{"compound": "Li6Mg2Si3", "space_group": "Immm", "method": "DFT-r2SCAN", "formation energy from the elements [eV atom⁻¹]": -0.21}
{"compound": "ThB₁₂ (thorium dodecaboride)", "space_group": "Fm3̄m, cubic", "method": "PBEsol, quasi-harmonic to first order", "mean linear CTE (300–1000 K, PBEsol) [10⁻⁶/K]": 6.5, "PBEsol coefficient of linear thermal expansion (CLTE) at 300 K, averaged over the three axes [10⁻⁶/K]": 4.1, "PBEsol Grüneisen parameter γ at 300 K": 1.06, "isochoric thermal pressure coefficient at 300 K calculated with the PBEsol functional [MPa/K]": 2.83}
{"compound": "Pt(CN)₂", "space_group": "Cm, monoclinic", "method": "HSE06, on the structure from r2SCAN, of the electrons alone, at long wavelengths", "HSE06 birefringence": 0.516, "n_HSE06": 1.805}
{"compound": "AgH₃F₄", "space_group": "R3̄, rhombohedral", "method": "r2SCAN+D4", "formation energy from the elements [eV atom⁻¹]": -1.55}
{"compound": "MgPdAl₂", "space_group": "Cmcm, orthorhombic", "method": "DFT-r2SCAN", "solar-weighted absorptance of a planar surface [%]": 31, "localized surface plasmon resonance quality factor −ε_1/ε_2 at 532 nm": 0.20, "R at 532 nm [%]": 54, "light transmittance τ_v of a layer of thickness 10 nm under daylight illumination [%]": 32, "polarization contrast in reflectance at 532 nm [points]": 5}
{"compound": "AuCrSe₄", "space_group": "P2/m, monoclinic", "method": "DFT-r2SCAN", "calculated VBM–CBM gap [eV]": 0.10}
{"compound": "monoclinic GaAlO₃", "method": "DFT-r2SCAN", "formation energy from the elements [eV atom⁻¹]": -2.70}
{"compound": "La₃BiO₄F₄", "space_group": "P4̄3m, cubic", "method": "DFT-HSE06", "calculated VBM–CBM gap [eV]": 4.23}
{"compound": "Ca3IrPt2Sn3", "space_group": "P-62m", "method": "DFT-r2SCAN", "theoretical density [g/cc]": 8.93, "cohesion energy [eV atom⁻¹]": 4.70, "total density of states (TDOS) at E_F [per eV per atom]": 0.405}
{"compound": "Li₆HgBi", "space_group": "P4/mmm, tetragonal", "method": "r2SCAN+rVV10", "solar-weighted absorptance of a planar surface [%]": 45, "localized surface plasmon resonance quality factor −ε_1/ε_2 at 555 nm": 0.00, "R at 555 nm [%]": 30, "light transmittance τ_v of a layer of thickness 10 nm under daylight illumination [%]": 50, "polarization contrast in reflectance at 555 nm [points]": 10, "ratio of the two largest principal plasma energies (smaller/larger)": 1}
{"compound": "NaBa₄TlN₂", "space_group": "R3̄m, rhombohedral", "method": "r2SCAN+rVV10", "theoretical density [g/cc]": 5.00, "cohesion energy [eV atom⁻¹]": 3.25}
{"compound": "PdBe₂", "space_group": "I4/mmm, tetragonal", "method": "DFT-r2SCAN", "net magnetization [μB/atom]": 0.00}